Task: estimate the GGA-PBEsol result for a neutral chromium vacancy (site 3 of 3) in Cr3 N4 Nb4 W1 [P4mm] (48-atom host supercell).
Answer: D(E) averaged from about 0.4 eV below to about 0.4 eV above E_F 0.413 states/eV per atom

Q: What does DFT-LDA give for Ag5 Se6 Sn1(010) surface [C2/m] (5.8 Å thick film) (remark: doubtful: it includes the strain energy of another functional's geometry)?
A: The γ_surf is 0.64 J/m².

Q: What does GGA-PBEsol give for platinum incorporated on the rhodium sublattice in In1 Mg1 Rh2 [Fm-3m] (1 out of 16)?
A: The D(E) averaged from about 0.4 eV below to about 0.4 eV above E_F is 0.325 states/eV per atom.

Q: What does r2SCAN meta-GGA give for neutral antisite iridium on the cobalt sublattice in Co1 Ga2 Ir1 [Fm-3m] (32-atom supercell, referenced to the pure elements)?
A: The formation enthalpy is -0.36 eV.